{"formula": "Bi₅SbSe₃Te₆", "sg": "Cm", "xc": "PET-OMAD-S+D3(BJ) (machine-learned potential)", "shear modulus (Hill average) [GPa]": 19.71, "Young's modulus (Hill average) [GPa]": 51.40, "Poisson's ratio (Hill average)": 0.304}